Simulation summary

r²SCAN+rVV10 shifted to the HSE06 gap run on CH6GeI3N3 (P21/c) finished: static refractive index n(0) = 2.12, clamped-ion dielectric permittivity ε(∞) = 4.48, RI at 589 nm = 2.24, birefringence in the long-wavelength limit = 0.029, birefringence at a wavelength of 589 nm = 0.043, Abbe value = 12
r²SCAN+rVV10 shifted to the HSE06 gap run on tin(II) pyrophosphate (C2/c) finished: static refractive index n(0) = 1.95, clamped-ion dielectric permittivity ε(∞) = 3.79, RI at 589 nm = 2.04, birefringence in the long-wavelength limit = 0.200, birefringence at a wavelength of 589 nm = 0.293, Abbe value = 12
r²SCAN+U+rVV10 shifted to the HSE06 gap run on PbCo2Cl6 (C2/m) finished: static refractive index n(0) = 1.86, clamped-ion dielectric permittivity ε(∞) = 3.46, RI at 589 nm = 1.91, birefringence in the long-wavelength limit = 0.035, birefringence at a wavelength of 589 nm = 0.040, Abbe value = 23
r²SCAN shifted to the HSE06 gap + SOC run on AlAt₄Au (I-4) finished: static refractive index n(0) = 2.51, clamped-ion dielectric permittivity ε(∞) = 6.32, RI at 589 nm = 2.79, birefringence in the long-wavelength limit = 0.011, birefringence at a wavelength of 589 nm = 0.016, direct absorption onset at α = 1 μm⁻¹ = 1.53 eV
r²SCAN+rVV10 shifted to the HSE06 gap run on cesium rubidium beryllium arsenide (CsRbBe₂As₂) (Cm) finished: static refractive index n(0) = 2.41, clamped-ion dielectric permittivity ε(∞) = 5.82, RI at 589 nm = 2.69, birefringence in the long-wavelength limit = 0.452, birefringence at a wavelength of 589 nm = 0.719, direct absorption onset at α = 1 μm⁻¹ = 2.70 eV
r²SCAN shifted to the HSE06 gap run on Cs₂F₅HfKO (I4mm) finished: static refractive index n(0) = 1.55, clamped-ion dielectric permittivity ε(∞) = 2.42, RI at 589 nm = 1.57, birefringence in the long-wavelength limit = 0.057, birefringence at a wavelength of 589 nm = 0.061, Abbe value = 68
r²SCAN+rVV10 shifted to the HSE06 gap run on C₂₀H₂₀CuF₆N₄P (I-4) finished: static refractive index n(0) = 1.72, clamped-ion dielectric permittivity ε(∞) = 2.97, RI at 589 nm = 1.78, birefringence in the long-wavelength limit = 0.059, birefringence at a wavelength of 589 nm = 0.064, Abbe value = 14
r²SCAN shifted to the HSE06 gap run on potassium magnesium cadmium hydride (K₃Mg₂CdH₉) (P-3m1) finished: static refractive index n(0) = 1.88, clamped-ion dielectric permittivity ε(∞) = 3.53, RI at 589 nm = 1.94, birefringence in the long-wavelength limit = 0.003, birefringence at a wavelength of 589 nm = 0.006, direct absorption onset at α = 1 μm⁻¹ = 4.48 eV
r²SCAN+U shifted to the HSE06 gap run on NaCeMnWO6 (R3m) finished: static refractive index n(0) = 2.14, clamped-ion dielectric permittivity ε(∞) = 4.59, RI at 589 nm = 2.24, birefringence in the long-wavelength limit = 0.039, birefringence at a wavelength of 589 nm = 0.036, direct absorption onset at α = 1 μm⁻¹ = 2.73 eV
r²SCAN shifted to the HSE06 gap run on copper cobalt platinum sulfide (CuCoPtS₄) (Imma) finished: static refractive index n(0) = 3.55, clamped-ion dielectric permittivity ε(∞) = 12.6, RI at 589 nm = 4.86, birefringence in the long-wavelength limit = 0.029, birefringence at a wavelength of 589 nm = 0.192, direct absorption onset at α = 1 μm⁻¹ = 1.88 eV
r²SCAN+U shifted to the HSE06 gap run on Ba₄NiO₈Sb (Cmmm) finished: static refractive index n(0) = 2.12, clamped-ion dielectric permittivity ε(∞) = 4.49, RI at 589 nm = 2.43, birefringence in the long-wavelength limit = 0.236, birefringence at a wavelength of 589 nm = 0.598, direct absorption onset at α = 1 μm⁻¹ = 2.16 eV
r²SCAN shifted to the HSE06 gap run on lithium calcium cobalt hydride (LiCa₂CoH₆) (Fm-3m) finished: static refractive index n(0) = 2.42, clamped-ion dielectric permittivity ε(∞) = 5.86, RI at 589 nm = 2.77, direct absorption onset at α = 1 μm⁻¹ = 2.34 eV, computed onset energy in excess of the band gap E_g = 0.27 eV, direct absorption onset at α = 10 μm⁻¹ = 2.56 eV
r²SCAN+rVV10 shifted to the HSE06 gap run on cesium sodium hafnium selenide (CsNaHfSe₃) (Cmcm) finished: static refractive index n(0) = 2.22, clamped-ion dielectric permittivity ε(∞) = 4.91, RI at 589 nm = 2.39, birefringence in the long-wavelength limit = 0.158, birefringence at a wavelength of 589 nm = 0.279, direct absorption onset at α = 1 μm⁻¹ = 2.69 eV
r²SCAN+rVV10 shifted to the HSE06 gap run on potassium silver titanium sulfide (K₂Ag₂TiS₄) (C222) finished: static refractive index n(0) = 2.25, clamped-ion dielectric permittivity ε(∞) = 5.05, RI at 589 nm = 2.40, birefringence in the long-wavelength limit = 0.042, birefringence at a wavelength of 589 nm = 0.044, direct absorption onset at α = 1 μm⁻¹ = 2.90 eV
r²SCAN shifted to the HSE06 gap run on sodium lead vanadium oxide (Na₂PbV₂O₇) (R32) finished: static refractive index n(0) = 1.84, clamped-ion dielectric permittivity ε(∞) = 3.39, RI at 589 nm = 1.90, birefringence in the long-wavelength limit = 0.052, birefringence at a wavelength of 589 nm = 0.054, Abbe value = 20
r²SCAN+rVV10 shifted to the HSE06 gap run on cesium mercury tantalum chloride (CsHgTaCl₆) (P312) finished: static refractive index n(0) = 1.98, clamped-ion dielectric permittivity ε(∞) = 3.91, RI at 589 nm = 2.64, birefringence in the long-wavelength limit = 0.218, birefringence at a wavelength of 589 nm = 1.017, direct absorption onset at α = 1 μm⁻¹ = 2.24 eV